Computed values

formula, system, method, remark, result
clean (111) facet of Cu, "HfCl4 adsorbed on a full inhibitor layer of HCOOH (bound by HCOOH → CHO2* + ½ H2; 6.7 per nm²), less one molecule per cell,, 1.48 nm² of surface per supercell", transition-state theory on optB88-vdW//r2SCAN+rVV10, not checked against measurements; with estimated vibrations, Arrhenius activation energy for molecular desorption (250 °C) 2.02 eV; log10 of the rate coefficient for molecular desorption in s⁻¹ at 150 °C -7.3; log10 of the rate coefficient for molecular desorption in s⁻¹ at 250 °C -2.7; log10 of the rate coefficient for molecular desorption in s⁻¹ at 350 °C 0.5
non-crystalline TiO2 with 4.1 surface OH groups per square nanometer, "H2O adsorbed on a full inhibitor layer of trimethoxy(propyl)silane (bound by Si(nPr)(OMe)3 + H* → SiC5H13O2* + CH4O; 2.0 per nm²), 1.46 nm² of surface per supercell", transition-state theory on r2SCAN+rVV10, this method missed its lab check on layers' densities and losses; one patch of a glass that a learned potential made; the reference surface relaxed to a lower form, Arrhenius activation energy for molecular desorption (250 °C) 0.80 eV; log10(A_des / s⁻¹) for molecular desorption at 250 °C 16.1; log10 of the rate coefficient for molecular desorption in s⁻¹ at 150 °C 6.6; log10 of the rate coefficient for molecular desorption in s⁻¹ at 250 °C 8.4; log10 of the rate coefficient for molecular desorption in s⁻¹ at 350 °C 9.7; log10 of the rate coefficient for molecular desorption in s⁻¹ at 450 °C 10.5
amorphous Al2O3 with 7.2 OH per nm², "MoO2Cl2 adsorbed on a full inhibitor layer of benzotriazole (bound by benzotriazole + OH* → C6H4N3* + H2O; 3.6 per nm²), less one molecule per cell,, 1.11 nm² cell", transition-state theory on optB88-vdW//r2SCAN+rVV10, not checked against measurements; one patch of a glass that a learned potential made; the slab has a lower form; with estimated vibrations, Arrhenius activation energy for molecular desorption (400 °C) 1.31 eV; log10 of the rate coefficient for molecular desorption in s⁻¹ at 250 °C 5.7; log10 of the rate coefficient for molecular desorption in s⁻¹ at 400 °C 8.5; log10 of the rate coefficient for molecular desorption in s⁻¹ at 550 °C 10.3
clean (110) facet of Mo, "bis(ethylcyclopentadienyl)ruthenium adsorbed on a full inhibitor layer of aniline (bound by aniline → C6H6N* + ½ H2; 2.6 per nm²), 1.54 nm² of surface per supercell", transition-state theory on optB88-vdW//r2SCAN+rVV10, not checked against measurements; with estimated vibrations, Arrhenius activation energy for molecular desorption (250 °C) 0.78 eV; log10 of the rate coefficient for molecular desorption in s⁻¹ at 150 °C 8.9; log10 of the rate coefficient for molecular desorption in s⁻¹ at 250 °C 10.7; log10 of the rate coefficient for molecular desorption in s⁻¹ at 350 °C 11.9
amorphous SiO2 with 4.1 OH per nm², "Mo(CO)6 adsorbed on a full inhibitor layer of benzotriazole (bound by benzotriazole + OH* → C6H4N3* + H2O; 2.1 per nm²), 1.45 nm² cell", transition-state theory on rev-vdW-DF2//r2SCAN+rVV10, not checked against measurements; one patch of a glass that a learned potential made; the slab has a lower form; with estimated vibrations, Arrhenius activation energy for molecular desorption (250 °C) 0.47 eV; log10 of the rate coefficient for molecular desorption in s⁻¹ at 150 °C 10.8; log10 of the rate coefficient for molecular desorption in s⁻¹ at 250 °C 11.9; log10 of the rate coefficient for molecular desorption in s⁻¹ at 350 °C 12.6
non-crystalline HfO2 with 6.7 surface OH groups per square nanometer, "bis(cyclopentadienyl)ruthenium adsorbed, 1.19 nm² of surface per supercell", transition-state theory on ωB97M-V//r2SCAN+rVV10, not checked against measurements; one patch of a glass that a learned potential made, Arrhenius activation energy for molecular desorption (250 °C) 1.04 eV; log10 of the rate coefficient for molecular desorption in s⁻¹ at 150 °C 3.8; log10 of the rate coefficient for molecular desorption in s⁻¹ at 250 °C 6.2; log10 of the rate coefficient for molecular desorption in s⁻¹ at 350 °C 7.8; log10 of the rate coefficient for molecular desorption in s⁻¹ at 450 °C 9.0
clean (0001) facet of Ru, "bis(ethylcyclopentadienyl)ruthenium adsorbed on a full inhibitor layer of benzotriazole (bound by benzotriazole → C6H5N3*; 1.9 per nm²), 1.57 nm² of surface per supercell", transition-state theory on r2SCAN+rVV10, not checked against measurements; with estimated vibrations, Arrhenius activation energy for molecular desorption (250 °C) 1.04 eV; log10(A_des / s⁻¹) for molecular desorption at 250 °C 18.2; log10 of the rate coefficient for molecular desorption in s⁻¹ at 150 °C 5.9; log10 of the rate coefficient for molecular desorption in s⁻¹ at 250 °C 8.3; log10 of the rate coefficient for molecular desorption in s⁻¹ at 350 °C 9.8
TiN(111) + 1 ML O (next-layer N sites) + 1/3 ML H (on O), "tetrakis(dimethylamido)molybdenum adsorbed, 0.93 nm² of surface per supercell", transition-state theory on rev-vdW-DF2//r2SCAN+rVV10, "not checked against measurements; a lower, reacted state exists", Arrhenius activation energy for molecular desorption (250 °C) 0.93 eV; log10 of the rate coefficient for molecular desorption in s⁻¹ at 150 °C 6.9; log10 of the rate coefficient for molecular desorption in s⁻¹ at 250 °C 9.0; log10 of the rate coefficient for molecular desorption in s⁻¹ at 350 °C 10.4; log10 of the rate coefficient for molecular desorption in s⁻¹ at 450 °C 11.4
clean (0001) facet of Co, "bis(ethylcyclopentadienyl)ruthenium adsorbed on a full inhibitor layer of bis(dimethylamino)dimethylsilane (bound by SiMe2(NMe2)2 → SiC6H17N2* + ½ H2; 0.7 per nm²), 1.47 nm² of surface per supercell", transition-state theory on optB88-vdW//r2SCAN+rVV10, "not checked against measurements; the inhibitors move aside, over an unknown barrier; with estimated vibrations", Arrhenius activation energy for molecular desorption (250 °C) 0.78 eV; log10 of the rate coefficient for molecular desorption in s⁻¹ at 150 °C 8.9; log10 of the rate coefficient for molecular desorption in s⁻¹ at 250 °C 10.7; log10 of the rate coefficient for molecular desorption in s⁻¹ at 350 °C 11.9
clean (110) facet of W, "N,N-dimethylaniline adsorbed, 1.13 nm² of surface per supercell", transition-state theory on r2SCAN+rVV10, -, Arrhenius activation energy for molecular desorption (250 °C) 3.82 eV; log10(A_des / s⁻¹) for molecular desorption at 250 °C 20.5; log10 of the rate coefficient for molecular desorption in s⁻¹ at 150 °C -25.0; log10 of the rate coefficient for molecular desorption in s⁻¹ at 250 °C -16.2; log10 of the rate coefficient for molecular desorption in s⁻¹ at 350 °C -10.4; log10 of the rate coefficient for molecular desorption in s⁻¹ at 450 °C -6.1
amorphous Si3N4 with 4.3 NH2 and 4.3 NH per nm², "(cyclopentadienyl)tris(dimethylamido)hafnium adsorbed on a full inhibitor layer of butylamine (bound by BuNH2 → C4H11N*; 1.7 per nm²), 1.16 nm² cell", transition-state theory on ωB97M-V//r2SCAN+rVV10, not checked against measurements; one patch of a glass that a learned potential made; the slab has a lower form; with estimated vibrations, Arrhenius activation energy for molecular desorption (250 °C) 1.14 eV; log10 of the rate coefficient for molecular desorption in s⁻¹ at 150 °C 5.5; log10 of the rate coefficient for molecular desorption in s⁻¹ at 250 °C 8.2; log10 of the rate coefficient for molecular desorption in s⁻¹ at 350 °C 9.9
non-crystalline Ta2O5 with 4.7 surface OH groups per square nanometer, "Hf(NO3)4 adsorbed, 1.27 nm² of surface per supercell", transition-state theory on ωB97M-V//r2SCAN+rVV10, not checked against measurements; one patch of a glass that a learned potential made; the slab has a lower form, Arrhenius activation energy for molecular desorption (250 °C) 2.49 eV; log10 of the rate coefficient for molecular desorption in s⁻¹ at 150 °C -9.2; log10 of the rate coefficient for molecular desorption in s⁻¹ at 250 °C -3.5; log10 of the rate coefficient for molecular desorption in s⁻¹ at 350 °C 0.3; log10 of the rate coefficient for molecular desorption in s⁻¹ at 450 °C 3.1
clean (111) facet of Pt, "HfCl4 adsorbed on a full inhibitor layer of acetic acid (bound by AcOH → C2H3O2* + ½ H2; 7.2 per nm²), less one molecule per cell,, 1.67 nm² of surface per supercell", transition-state theory on r2SCAN+rVV10, not checked against measurements; with estimated vibrations, Arrhenius activation energy for molecular desorption (250 °C) 1.14 eV; log10(A_des / s⁻¹) for molecular desorption at 250 °C 17.2; log10 of the rate coefficient for molecular desorption in s⁻¹ at 150 °C 3.6; log10 of the rate coefficient for molecular desorption in s⁻¹ at 250 °C 6.2; log10 of the rate coefficient for molecular desorption in s⁻¹ at 350 °C 8.0
hydroxylated m-ZrO2(-111) surface (4.5 bridging OH/nm²), "tricarbonyl(1,3-cyclohexadiene)ruthenium adsorbed, 1.33 nm² of surface per supercell", transition-state theory on ωB97M-V//r2SCAN+rVV10, not checked against measurements, Arrhenius activation energy for molecular desorption (250 °C) 0.80 eV; log10 of the rate coefficient for molecular desorption in s⁻¹ at 150 °C 8.7; log10 of the rate coefficient for molecular desorption in s⁻¹ at 250 °C 10.6; log10 of the rate coefficient for molecular desorption in s⁻¹ at 350 °C 11.8; log10 of the rate coefficient for molecular desorption in s⁻¹ at 450 °C 12.7
"Cu2O(100) with a bridging OH density of 5.6 nm⁻², as a model of the native oxide on Cu", "(benzene)(1,3-cyclohexadiene)ruthenium adsorbed, 1.43 nm² of surface per supercell", transition-state theory on rev-vdW-DF2//r2SCAN+rVV10, not checked against measurements, Arrhenius activation energy for molecular desorption (250 °C) 0.63 eV; log10 of the rate coefficient for molecular desorption in s⁻¹ at 150 °C 9.9; log10 of the rate coefficient for molecular desorption in s⁻¹ at 250 °C 11.4; log10 of the rate coefficient for molecular desorption in s⁻¹ at 350 °C 12.4; log10 of the rate coefficient for molecular desorption in s⁻¹ at 450 °C 13.1
bare C54-TiSi2(001) slab, "tetrakis(dimethylamido)hafnium adsorbed on a full inhibitor layer of trimethoxy(propyl)silane (bound by Si(nPr)(OMe)3 → SiC5H13O2* + CH3O*; 1.3 per nm²), 1.57 nm² of surface per supercell", transition-state theory on r2SCAN+rVV10, not checked against measurements; the slab has a lower form; with estimated vibrations, Arrhenius activation energy for molecular desorption (250 °C) 0.67 eV; log10(A_des / s⁻¹) for molecular desorption at 250 °C 19.1; log10 of the rate coefficient for molecular desorption in s⁻¹ at 150 °C 11.0; log10 of the rate coefficient for molecular desorption in s⁻¹ at 250 °C 12.6